formula, space group, functional, result
orthorhombic ThPo5, "Cmcm, orthorhombic", r2SCAN+D4, total magnetic moment per atom 0.0 Bohr magnetons per atom
trigonal Ge2W2Mo3N4Te6S2, "P3, trigonal", "r2SCAN with the gap of HSE06, with independent particles", highest principal refractive index n_max (1550 nm) 3.61
rhombohedral ZnSn7O8, "R3, rhombohedral", r2SCAN+rVV10, D_calc 5.76 g/cm3; E_hull (compound itself excluded from the hull) 180 meV per atom; atomisation energy per atom 4.36 eV per atom
Ni3InGaGe, P-6m2, r2SCAN, B0 142 GPa